Calculated properties

Q: What does r2SCAN with spin-orbit coupling give for NaBiSe2 (R-3m)?
A: The spin splitting at the top of the valence band with the r2SCAN meta-GGA is 0.000 meV, the valence-band-edge Rashba constant calculated with r²SCAN is 0.00 eV Å, the CBM spin splitting (r2SCAN) is 0.000 meV, the r2SCAN Rashba coefficient αR at the CBM is 0.00 eV Å and the valley splitting energy at the top of the valence band with the r2SCAN meta-GGA is 0.000 meV.